K2OsBr6 (C2/m), 189Os Mössbauer spectrum
functional: r2SCAN+rVV10
nuclear quadrupole coupling constant of osmium: 24.71 mm/s
main component Vzz of the EFG tensor at Os: 34.7 ×10²¹ V/m²
osmium electric field gradient (EFG) asymmetry parameter: 0.10

Ce1 Li1 Pb2 Se4 (P2/m)
functional: r2SCAN+rVV10
cell volume per atom: 27 Å³ per atom

Ru(0001) on LiAlO2(100) (γ-LiAlO2 structure)
functional: r2SCAN+rVV10
remark: this method failed a lab check: a work of adhesion's change between two substrates
W_sep: 1.14 J m⁻²
work of adhesion (capped at twice the metal surface energy): 1.14 J m⁻²
θc: 131 degrees

Cl6 Cs1 Np1 (P-1)
functional: r2SCAN+rVV10
net magnetic moment μ: 0.2 μB per atom

W3Te2Se4 (P-6m2), holes
functional: HSE06+SOC
maximum PF/τ at 300 K: 2.5 ×10¹⁰ W/(m K² s)
maximum PF/τ at 600 K: 7.3 ×10¹⁰ W/(m K² s)
maximum PF/τ at 900 K: 16 ×10¹⁰ W/(m K² s)

Ca3Ni6Pd2Pt (R-3m)
functional: r²SCAN
main component Vzz of the EFG tensor at Pt: -31.9 ×10²¹ V/m²
platinum electric field gradient (EFG) asymmetry parameter: 0.00

Co8 Pd1 (I4/mmm)
functional: r²SCAN
width of the hyperbolic region: 0.00 eV

Pn-3m SiC2N4(110) on F-43m InSb(110)
functional: r2SCAN+rVV10
smallest cross-interface atomic separation: 3.51 Å

Mo1 Pt1 Rh6 (P4/mmm)
functional: r²SCAN
main component Vzz of the EFG tensor at Pt: 0.85 ×10²¹ V/m²
platinum electric field gradient (EFG) asymmetry parameter: 0.00

Zr2IrZn (Amm2), 193Ir Mössbauer spectrum
functional: r²SCAN
quadrupolar splitting for Ir: 3.86 mm/s
main component Vzz of the EFG tensor at Ir: 24.1 ×10²¹ V/m²
iridium electric field gradient (EFG) asymmetry parameter: 0.48

Co2CuAl3 (P4/mmm)
functional: r²SCAN
remark: With all its spins parallel, the crystal lies 6.1 meV per spin above this order in r2SCAN, which is far less than in the model. So its spins don't follow the model, and none of these values can be relied on
Néel temperature: 152 K
T_ord (mean field): 238 K
asymptotic Curie temperature: 39 K
spin wave (SW) bandwidth WSW: 430 meV
highest magnon speed: 110 km/s
minimum spin-wave velocity: 46 km/s

bilayer nickelate La3Ni2O6
functional: r2SCAN+U
main component Vzz of the EFG tensor at Ni: 9.03 ×10²¹ V/m²
nickel electric field gradient (EFG) asymmetry parameter: 0.00
magnitude of e²qQ/h at the Ni site: 35.4 MHz
maximum nickel nuclear quadrupole resonance (NQR) frequency: 17.7 MHz